When cleavage of chlorine from surface-bound Al(CH₃)ClI, with Al(CH₃)I and Cl both staying adsorbed, on θ-CuAl₂(001) terminated by aluminum is calculated with rev-vdW-DF2 (remark: this method missed its lab check), the activation barrier from the adsorbed reactant is 0.35 eV and the energy of the transition state relative to the gas-phase reactant is -1.46 eV.
When H loss from CH₂NH₂* to give CH₂NH* and H* on the Si-terminated (10-11) facet of hexagonal-phase MoSi₂ is calculated with r²SCAN+rVV10//rev-vdW-DF2 (remark: the same calculation in rev-vdW-DF2 missed its lab check; the surface itself rearranges), the activation barrier from the adsorbed reactant is 1.01 eV.
We ran RPBE//rev-vdW-DF2 on the reaction CH3C(CH)(CH3)NH2* → CH3C(C)(CH3)NH2* + H* on Ni(111) and found that its activation barrier from the adsorbed reactant is 0.43 eV.
We ran RPBE//rev-vdW-DF2 on CCC* dissociation into C2* and C* on the Si-terminated NbSi₂(10-12) surface (remark: the surface itself rearranges; the saddle has no imaginary mode on a rigid slab; the barrier may be too low, as DFT didn't follow the whole path) and found that its activation barrier from the adsorbed reactant is 2.06 eV.
We ran rev-vdW-DF2 on the elementary step Mo(NH₂)(CO)₂* → Mo(NH₂)(CO)* + CO* on the Mo/N termination of β-Mo₂N(001) (remark: this method missed its lab check; the surface itself rearranges) and found that its activation barrier from the adsorbed reactant is 0.99 eV.
We ran RPBE//rev-vdW-DF2 on the elementary step AlH₂Br* + * → AlH₂* + Br* on Mo(110) (remark: only an estimate, as no saddle converged) and found that its activation barrier from the adsorbed reactant is 0.49 eV and its energy of the transition state relative to the gas-phase reactant is -2.10 eV.
We ran optB88-vdW//rev-vdW-DF2 on the surface reaction AlH₂_ads → AlH_ads + H_ads on RhAl(110), Al/Rh termination (remark: the same calculation in rev-vdW-DF2 missed its lab check) and found that its activation barrier from the adsorbed reactant is 0.05 eV.
We ran RPBE//rev-vdW-DF2 on the reaction cyclo[CH2CH2CH2CH2CH2CH]* → cyclo[CH2CH2CH2CH2CHCH]* + H* on Al-terminated RuAl(100) and found that its activation barrier from the adsorbed reactant is 1.23 eV.
When the elementary step CHCOH* + * → CHCO* + H* on Cu(111) is calculated with rev-vdW-DF2 (remark: this method missed its lab check; a much lower path may exist), the activation barrier from the adsorbed reactant is 1.32 eV and the energy of the transition state relative to the gas-phase reactant is -0.64 eV.
We ran optB88-vdW//rev-vdW-DF2 on the loss of the acac ligand from Al(acac)(CH₃)* yielding Al(CH₃)* + acac* on the Al/Co termination of CoAl(110) (acac: acetylacetonate) (remark: the same calculation in rev-vdW-DF2 missed its lab check; the program warned about an electronic state; the saddle has no imaginary mode on a rigid slab; DFT didn't follow the whole path) and found that its activation barrier from the adsorbed reactant is 0.91 eV.
When the elementary step CH₂NH* + * → CH₂N* + H* on W(110) is calculated with r²SCAN+rVV10//rev-vdW-DF2 (remark: the same calculation in rev-vdW-DF2 missed its lab check), the activation barrier from the adsorbed reactant is 1.13 eV and the energy of the transition state relative to the gas-phase reactant is -2.05 eV.
We ran r²SCAN+rVV10//rev-vdW-DF2 on the reaction HCHO* → HCO* + H* on Si-terminated C49-TiSi2(021) (axes a < c < b) (remark: the same calculation in rev-vdW-DF2 missed its lab check; the surface itself rearranges) and found that its activation barrier from the adsorbed reactant is 1.22 eV.
We ran rev-vdW-DF2 on the reaction cyclo[CH(SiH)CHCHCHCH]* → cyclo[CH(Si)CHCHCHCH]* + H* on Si-terminated TiSi(210) (axes b < c < a) (remark: this method missed its lab check) and found that its activation barrier from the adsorbed reactant is 0.57 eV.
We ran rev-vdW-DF2 on the reaction Hf(CH3NCH2)(N(CH3)2)* → Hf(N(CH3)2)* + CH3NCH2* on Si-terminated HfSi(210) (axes b < c < a) (remark: this method missed its lab check) and found that its activation barrier from the adsorbed reactant is 1.65 eV.
We ran rev-vdW-DF2 on the surface reaction CH₃CH(CH₃)CH₃_ads → CH₃CH(CH₂)CH₃_ads + H_ads on IrAl(110), Al/Ir termination (remark: this method missed its lab check) and found that its activation barrier from the adsorbed reactant is 0.74 eV and its energy of the transition state relative to the gas-phase reactant is 0.25 eV.
When loss of one H atom from adsorbed SiHCl₂ to the surface, forming SiCl₂* and H*, on Si-terminated Mo₃Si(110) is calculated with RPBE//rev-vdW-DF2, the activation barrier from the adsorbed reactant is 0.54 eV.
When the reaction CH3CH(CH)NC(CH3)N* → CH3CH(C)NC(CH3)N* + H* on Co(0001) is calculated with RPBE//rev-vdW-DF2, the activation barrier from the adsorbed reactant is 0.62 eV.
We ran rev-vdW-DF2 on the reaction AlH(Cp)* → AlH* + (Cp)* on Al-terminated Al3Ta(110) (remark: this method missed its lab check; the saddle has no imaginary mode on a rigid slab) and found that its activation barrier from the adsorbed reactant is 0.72 eV.
When the RhSi(011) surface reaction cyclo[CH₂CH₂CH₂CH₂CH]* → cyclo[CH₂CH₂CH₂CHCH]* + H* (MnP-type phase, silicon termination, unit cell with b < a < c) is calculated with r²SCAN+rVV10//rev-vdW-DF2 (remark: the same calculation in rev-vdW-DF2 missed its lab check), the activation barrier from the adsorbed reactant is 1.26 eV.
When the elementary step CH₃C* + * → CH₂C* + H* on Pt(111) is calculated with optB88-vdW//rev-vdW-DF2 (remark: the same calculation in rev-vdW-DF2 missed its lab check), the activation barrier from the adsorbed reactant is 1.22 eV.
When loss of one I atom from adsorbed SiH₂I₂ to the surface, forming SiH₂I* and I*, on Si-terminated CoSi₂(111) is calculated with RPBE//rev-vdW-DF2 (remark: the reactant is unbound in this method, so this means little), the activation barrier from the adsorbed reactant is 0.57 eV.
When the surface reaction N(CH₃)₃_ads → CH₃N(CH₂)CH₃_ads + H_ads on NiAl(110), Al/Ni termination is calculated with r²SCAN+rVV10//rev-vdW-DF2 (remark: the same calculation in rev-vdW-DF2 missed its lab check), the activation barrier from the adsorbed reactant is 1.23 eV and the energy of the transition state relative to the gas-phase reactant is 0.13 eV.
We ran rev-vdW-DF2 on the formation of 2 H* from surface-bound H₂ on the (111) facet of Rh with PF₃ already adsorbed at an areal density of 3.0 nm⁻² (1.01 nm² cell) (remark: this method missed its lab check on clean surfaces' barriers; it may split as it lands) and found that its activation barrier from the adsorbed reactant is 0.02 eV.
When bond scission in adsorbed NHNH to give 2 NH* on Ir(111) is calculated with optB88-vdW//rev-vdW-DF2 (remark: the same calculation in rev-vdW-DF2 missed its lab check), the activation barrier from the adsorbed reactant is 1.09 eV and the energy of the transition state relative to the gas-phase reactant is -0.98 eV.
When loss of one H atom from adsorbed CH₃NH to the surface, forming CH₂NH* and H*, on Si-terminated TaSi₂(10-12) is calculated with RPBE//rev-vdW-DF2, the activation barrier from the adsorbed reactant is 1.70 eV.
When the reaction SiC* → C* + Si* on Si-terminated NiSi2(111) is calculated with rev-vdW-DF2 (remark: this method missed its lab check; the surface itself rearranges), the activation barrier from the adsorbed reactant is 0.91 eV.
When the reaction CCHCHCHC* → CCHCCHC* + H* on Ru(0001) is calculated with r²SCAN+rVV10//rev-vdW-DF2 (remark: the same calculation in rev-vdW-DF2 missed its lab check), the activation barrier from the adsorbed reactant is 1.18 eV.
When SiH₃CH₃(ads) → SiH₂CH₃(ads) + H(ads) on Si-terminated tetragonal WSi₂(112) is calculated with r²SCAN+rVV10//rev-vdW-DF2 (remark: the same calculation in rev-vdW-DF2 missed its lab check), the activation barrier from the adsorbed reactant is 0.34 eV and the energy of the transition state relative to the gas-phase reactant is 0.02 eV.
We ran rev-vdW-DF2 on the reaction cyclo[CH(SiCl)CHCHCHCH]* → cyclo[CH(Si)CHCHCHCH]* + Cl* on Si-terminated ZrSi2(021) (axes c < a < b) (remark: this method missed its lab check) and found that its activation barrier from the adsorbed reactant is 0.39 eV.
When Ti–ligand bond scission in Ti(CH₃CH(CH₃)O)* forming Ti* and CH₃CH(CH₃)O* on Al₃Ti(110) with Al termination is calculated with optB88-vdW//rev-vdW-DF2 (remark: the same calculation in rev-vdW-DF2 missed its lab check; the program warned about an electronic state), the activation barrier from the adsorbed reactant is 0.93 eV.
When the reaction chain-C6* → CCCC* + C2* on Si-terminated IrSi(011) (axes b < a < c) (chain-C6: a chain of bare carbon atoms) is calculated with rev-vdW-DF2 (remark: this method missed its lab check), the activation barrier from the adsorbed reactant is 1.72 eV.
We ran RPBE//rev-vdW-DF2 on the reaction SiF2I2* → SiF2I* + I* on Si-terminated PtSi(011) (axes b < a < c) (remark: the barrier may be too low, as DFT didn't follow the whole path; the reactant is unbound in this method, so this means little) and found that its activation barrier from the adsorbed reactant is 0.27 eV.